Simulation summary

According to LAK on r2SCAN geometries, Zn-doped GaAlAs$_{2}$ (P-4m2, 3.12% of Al sites substituted, 3.4×10²⁰ cm⁻³) (neutral dopants arranged periodically in an ordered alloy, fixed undoped r2SCAN cell, without spin-orbit interaction) (remark: the same calculation in HSE06 missed its lab check) has a calculated hole-induced band gap change in the pristine host (jellium model, equal carrier density) of 0.004 eV, an absorption-edge blueshift for the pristine host with as many holes and a uniform compensating background of 0.156 eV, a m*$_{h}$,opt of the undoped host at matched carrier density with jellium compensation of 0.484 m_0 and an unscreened plasma frequency ħω_p (undoped host, same hole density, compensating jellium) of 0.988 eV.

According to transition-state theory on ωB97M-V//r2SCAN+rVV10 with a CCSD(T) cluster correction, the reaction C2H4(g) → C2H4* (addition to dangling bonds; one C atom bonds to the bare site) at a bare C atom on otherwise H-terminated diamond (110) surface (H bonded to a neighbouring C, A = 1.07 nm² per cell) (remark: r2SCAN+rVV10 missed its lab check on barriers) has a log₁₀ of the rate of crossing the barrier from the gas, per free site, in s⁻¹, at p = 1 Torr and T = 700 °C of -0.5, a log₁₀ of the rate of crossing the barrier from the gas, per free site, in s⁻¹, at p = 1 Torr and T = 900 °C of 0.0 and a log₁₀ of the rate of crossing the barrier from the gas, per free site, in s⁻¹, at p = 1 Torr and T = 1100 °C of 0.4.

According to a collision-limit estimate on ωB97M(2)//PBE0-D3(BJ), the gas-phase reaction TiCpCl3 → TiCl3 + Cp (remark: not checked against measurements) has an upper-limit estimate of log10(k$_{∞}$ / s⁻¹) at T = 200 °C of -16.7, an upper-limit estimate of log10(k$_{∞}$ / s⁻¹) at T = 300 °C of -10.4 and an upper-limit estimate of log10(k$_{∞}$ / s⁻¹) at T = 400 °C of -6.0.

At the r2SCAN ΔSCF on r2SCAN+rVV10 geometries level, a C atom (bonded to O and 2 C) of intact adsorbed acetylacetone (enol) on bare hexagonal La2O3(0001) (coverage 0.83 per nm²) (remark: its lab check passed, but had no case like this; at best metastable, as a reacted form is lower; a little less sure, as it converged slowly) shows an E$_{B}$(C 1s) (adsorbate-free surface E$_{vac}$ = 0, calibrated to one experimental line) of 290.88 eV.

According to r2SCAN+rVV10, ZrO$_{2}$ in the tetragonal P42/nmc structure with La replacing 6.25% of the cations and Cl replacing 3.12% of the anions (zero pressure, one Zr$_{30}$La$_{2}$O$_{62}$Cl$_{2}$ SQS) (remark: the tetragonal cell is distorted, and is tetragonal only on average) has a V per cation of 35.35 Å^3.

According to ωB97X-D3(BJ), the gas-phase oxidative addition Ru(C2H5)Cp(CO) + HBr → RuH(C2H5)CpBr(CO) (remark: a species has a lower, rearranged form) has a r_Br–H (broken bond, product geometry) of 2.48 Å, a Mayer bond order between the formerly bonded Br and H atoms in the product of 0.02, a new Ru–Br bond length in the product of 2.50 Å, a MBO(Ru–Br) for the new bond in the product of 0.87, a new Ru–H bond length in the product of 1.57 Å and a MBO(Ru–H) for the new bond in the product of 0.77.

At the r2SCAN level, an O atom (bonded to 2 In and 1 Zn; 3.11 Å from the defect) at an O vacancy (charge 0; the missing O was bonded to 3 In; nearest metals In at 1.9 Å, In at 2.0 Å, In at 2.6 Å, Ga at 2.7 Å and Ga at 3.2 Å) in a-InGaZnO (In:Ga:Zn = 2:1:3) (remark: not checked against measurements; a learned potential made the glass; with the core hole its sign may differ) shows an O 1s BE shift (initial state only) vs. mean O BE of the defect-free film of -0.64 eV and a change in the atom's initial-state O 1s binding energy on introducing the defect of -0.12 eV.

According to rev-vdW-DF2, Mo(NH$_{3}$)I$_{2}$_ads → MoI$_{2}$_ads + NH$_{3}$_ads on Mo$_{2}$N(001) (β phase, Mo/N surface termination) (remark: this method missed its lab check; the barrier may be far too high, as the path may not begin at the reactant's lowest pose) has an E$_{TS}$ − E$_{IS}$, with the adsorbed reactant as initial state of 0.69 eV.

At the r2SCAN+rVV10 level, antipolar orthorhombic (Pbca) ZrO2 with C on 1.56% of the anion sites and compensating vacancies on 1.56% of the O sites (stress-free, Zr32CO62 cell) shows a Bader charge of Zr (average) of 2.67 e, a Bader charge of O (average) of -1.35 e and a Bader charge of C (average) of -1.88 e.

At the LAK on r2SCAN geometries level, an O atom (bonded to 3 In and 1 Zn; 3.77 Å from the defect) at interstitial H (charge +1; as a hydroxyl; nearest metals Zn at 2.4 Å, Zn at 2.5 Å, Zn at 2.7 Å, Zn at 2.8 Å and Ga at 3.1 Å) in a-InGaZnO (In:Ga:Zn = 3:1:2) (remark: such values missed their lab check; a learned potential made the glass) shows a C_Q(¹⁷O) of -2.32 MHz.

According to PBEsol, cubic beryllium selenide (BeSe) (#216) (under uniaxial tension along [100], all other stress components relaxed) has a σ$_{true}$ at 15% tensile strain of 16.0 GPa, a σ$_{true}$ at 17.5% tensile strain of 18.5 GPa, a σ$_{true}$ at 20% tensile strain of 20.9 GPa, a σ$_{true}$ at 22.5% tensile strain of 23.1 GPa, a σ$_{true}$ at 25% tensile strain of 25.2 GPa and a σ$_{true}$ at 27.5% tensile strain of 27.1 GPa.

At the HSE06 level, C on Si's site next to Zr on Si's site in α-quartz SiO2 (P3221) (charge -1, spin 1/2, about C1 symmetry) (remark: a lower, rearranged state exists) shows a total spin population on the C atoms of 0.65 electrons, a total spin population on the O atoms of 0.31 electrons, a total spin population on the Si atoms of 0.01 electrons and a total spin population on the Zr atoms of 0.03 electrons.

At the binary-encounter-Bethe (BEB) theory on G0W0 levels//ωB97X-D3(BJ) level, gaseous Ga(OMe) (name: methoxogallium) (remark: not checked against measurements) shows a total ionization cross section at an incident electron energy of 10 eV of 0.0780 Å², a total ionization cross section at an incident electron energy of 12 eV of 0.614 Å², a total ionization cross section at an incident electron energy of 15 eV of 1.51 Å², a total ionization cross section at an incident electron energy of 20 eV of 3.26 Å², a total ionization cross section at an incident electron energy of 30 eV of 5.64 Å² and a total ionization cross section at an incident electron energy of 50 eV of 7.75 Å².

According to PBEsol on r2SCAN geometries, the recoil ejection of Cl from the surface of Si$_{0.5}$Ge$_{0.5}$(100)-(2×1) with one H on each dimer atom, then H replaced by Cl at 4.9 per nm² (outermost Cl atom with 1 Cl-Ge bond to the surface, recoil along the outward surface normal, 1.22 nm² cell, 0 K) (remark: not checked against measurements) has an E$_{removal}$ (neutral Cl to infinite separation, unrelaxed) of 3.83 eV.

At the r2SCAN on HSE06 geometries level, a Si vacancy paired with a N atom occupying a C lattice site in 3C-silicon carbide (3C polytype, charge -1, spin 1, about C3v symmetry, nucleus: Si with 4 C at 1.82 to 1.91 Å, 1.82 Å from the atom with the most spin, mean of 3 alike) shows a Voronoi atomic spin population ρ of 0.001 electrons.

At the r2SCAN on r2SCAN+rVV10 geometries level, a C atom (bonded to 3 H, and to Ti of the surface) of intact adsorbed CH3 on pristine TiN (100) facet (surface coverage 0.86 nm⁻²) shows a Bader charge on C in the ground state of -0.39 e.

At the PBEsol level, the band of the symmetric stretch of H bonded to B and Si (mixed with the antisymmetric stretch of H bonded to B and Si; one mode per cell) at the reacting site after the step B2H6(g) → BH3* + BH3(g) (at the two atoms of one dimer (bare Si and bare Si)) on 2×1 Si$_{0.25}$Ge$_{0.75}$(001) with an adlayer of hydrogen everywhere but the reacting site (lateral cell size 2.5 nm²) (remark: not checked against measurements; the product may have lower forms) shows an infrared intensity I$_{⊥}$ (per cell, field perpendicular to the surface plane) of 1.2 km/mol.

According to DD-PBE0 on HSE06 geometries, an Ir atom occupying a Sn lattice site in rutile stannic oxide (#136) (charge +1, spin 1, about D2h symmetry, nucleus: Sn with 6 O at 2.05 to 2.15 Å, 3.73 Å from the atom with the most spin, mean of 4 alike) has a Voronoi atomic spin population ρ of 0.002 electrons.

According to PBEsol, polar orthorhombic (Pca21) Hf0.5Zr0.5O2 with Be on 3.12% of the cation sites and compensating vacancies on 1.56% of the O sites ((111) film at -2% biaxial strain, one quasi-random Zr16Hf15BeO63 cell, uniform polarization reversal through the tetragonal structure) (remark: the same calculation in r2SCAN+rVV10 missed its lab check; the tetragonal structure is distorted; real films switch at far lower fields) has an intrinsic coercive field from the maximum slope of the switching path, forward of 15.0 MV/cm and an intrinsic switching field from the maximum slope of the energy path, backward of 7.2 MV/cm.

According to HSE06 on r2SCAN geometries, a Zn atom (bonded to 5 O at 1.90 to 2.45 Å) in gallium zinc oxide (amorphous, 1 Ga per 2 Zn) (no defects, quench #4) (remark: such values missed their lab check; a learned potential made the glass) has a ⁶⁷Zn NQCC (C_Q) of 36.0 MHz.

According to HSE06 on r2SCAN geometries, a Ga atom (bonded to 5 O; 3.47 Å from the defect) at an O vacancy with one H 2.0 Å away (charge -1; as H on metal; the missing O was bonded to 3 Ga; the metals nearest to the vacant site are Ga at 1.2 Å, Ga at 1.5 Å, Ga at 2.9 Å, Ga at 3.3 Å and Ga at 3.5 Å) in gallium zinc oxide (amorphous, 5 Ga per 1 Zn) (remark: such values missed their lab check; a learned potential made the glass; metals trap two of the electrons; includes a lasting rearrangement of the glass) has a ⁷¹Ga quadrupolar coupling constant C_Q of 12.2 MHz.

At the HISS level, the O self-interstitial in bixbyite yttrium(III) oxide (spin state with total moment 0 μB for defect charge +2 and 1 μB for defect charge +1) (remark: such values missed their lab check) shows a ΔE$_{rel}$ at q = +1, initial geometry q = +2 of 4.98 eV.

According to HSE06 on r2SCAN geometries, an In atom (bonded to 5 O at 2.06 to 2.22 Å) in a-InGaZnO (In:Ga:Zn = 5:1:3) (no defects, quench #6) (remark: such values missed their lab check, which had only other elements; a learned potential made the glass) has a C_Q(¹¹⁵In) of -188 MHz.

According to ωB97M-V/SMD//B3LYP-D4, the aqueous cleavage of the Si-O bond of SiF-O at a corner of the cage Si4O6, whose other corners bear H (a cluster model of SiO2) by F⁻ (3 additional explicit water molecules, 1 M etchant, associative mechanism) (remark: this method missed its lab check; the change with temperature is unreliable) has a Δ‡G at 80 °C (greatest increase from the reactants or any preceding local minimum) of 46.6 kJ/mol and a log10 of the pseudo-first-order Eyring rate constant per bond in s⁻¹ at 80 °C and 1 mol/L etchant of 6.0.

According to transition-state theory on HSE06-D3(BJ)//r2SCAN+rVV10, the reaction Si-H* + Ga(NMe2)3 → Si-Ga(NMe2)2* + HNMe2 (ligand exchange on a hydrogen-ended surface) on Si(100)-(2×1) with a monolayer of hydrogen (one H on every dimerized Si) (periodic cell with a 1.18 nm² cross section) (remark: not checked against measurements) has a common logarithm of the rate coefficient in s⁻¹ for reaction from the adsorbed state at T = 100 °C of 4.7, a common logarithm of the rate coefficient in s⁻¹ for reaction from the adsorbed state at T = 200 °C of 6.5, a common logarithm of the rate coefficient in s⁻¹ for reaction from the adsorbed state at T = 300 °C of 7.7 and a common logarithm of the rate coefficient in s⁻¹ for reaction from the adsorbed state at T = 400 °C of 8.5.

According to RPBE//rev-vdW-DF2, the reaction Hf(NH2)CpCl2* + H* → Hf(NH2)CpCl* + HCl* on Hf/N-terminated HfN(100) (remark: freeing the products takes more than this barrier; only an estimate, as no saddle converged; a reactant or product has no intact minimum) has an activation energy relative to the separately adsorbed reactants of 2.31 eV.

At the ωB97M-V/SMD//B3LYP-D4 with no outer waters level, the [PtCl2(OH)2]²⁻ anion in water (square planar, spin multiplicity 1) shows a Pt partial atomic charge (IAO) of 0.66 e, an average IAO charge per Cl ligand of -0.66 e, a mean IAO fragment charge per hydroxido ligand of -0.67 e and an IAO charge on the most positive H of 0.363 e.

According to harmonic transition-state theory on r2SCAN+rVV10//rev-vdW-DF2, the reaction SiH2Br* → SiHBr* + H* on Si-terminated HfSi(210) (axes b < c < a) (remark: the same calculation in rev-vdW-DF2 missed its lab check on barriers) has a log10 of the rate constant of the forward reaction in s⁻¹ at 200 °C of 9.7, a log10 of the rate constant of the forward reaction in s⁻¹ at 300 °C of 10.3, a log10 of the rate constant of the forward reaction in s⁻¹ at 400 °C of 10.7 and a common logarithm of the rate constant of the back reaction in s⁻¹ per site, at 300 °C and unit coverages of 11.1.

At the r2SCAN+rVV10 on r2SCAN geometries level, cleavage on the (311) plane of Pt (Fm-3m) (cut between atomic planes 1.19 Å apart) (remark: not checked against measurements) shows an ideal work of separation to form two surfaces relaxed with (1×1) periodicity of 4.79 J/m^2, an unrelaxed cleavage energy (total for both faces) of 5.20 J/m^2 and a maximum traction under rigid separation (estimated at the r2SCAN peak-traction opening) of 29.8 GPa.

At the HSE06 level, an Y atom occupying a Hf lattice site paired with a La atom occupying a Hf lattice site in tetragonal hafnium orthosilicate (HfSiO$_{4}$) (#141) (charge 0, spin 1, about C1 symmetry, nucleus: Y with 8 O at 2.19 to 2.60 Å, part of the defect, 5.77 Å from the atom with the most spin) (remark: the defect's images may have set the spin's place; the isotropic part lacks core polarization) shows a smallest-magnitude principal component of A(⁸⁹Y) of 2.36 MHz, an intermediate-magnitude principal component of A(⁸⁹Y) of 4.86 MHz and a ⁸⁹Y principal hyperfine coupling constant (largest in magnitude) of 5.58 MHz.

According to r2SCAN, Ti on Si's site next to interstitial H in beta-Si3N4 (P63/m) (net spin 0 μB at charge +1 and 1 μB at charge 0, in a metastable form at charge 0) (remark: such barriers missed their lab check, and real ones can be far lower) has a Marcus barrier for conduction-band electron capture by the +1 charge state of 1.12 eV, a classical activation energy for hole capture at charge 0, from the CC diagram of 1.02 eV and a Marcus activation energy for hole capture by the defect in charge state 0 of 0.96 eV.

At the LAK on r2SCAN geometries level, heavily sulfur-doped 3C-SiC (F-43m, doping concentration 3.0×10²¹ cm⁻³, 6.25% Si-site substitution) (periodic dopant array, charge state q = 0, cell fixed to the undoped r2SCAN lattice, local symmetry 3m, no SOC) (remark: not checked against measurements; another form is close in energy, and other methods may prefer it) shows a doping-induced shift of the lowest sublevel of the split valence band edge of -0.137 eV, a share of the valence-band-edge spectral weight in the lowest split level of 62 %, a shift caused by doping in the second lowest of the levels split from the top of the valence band of 0.107 eV, a spectral weight in the next-to-lowest level arising from valence band edge splitting of 21 %, a change on doping of the energy of the third-lowest level split off the valence band edge of 0.967 eV and a spectral weight of level 3 (third-lowest in energy) of the split valence band edge of 7 %.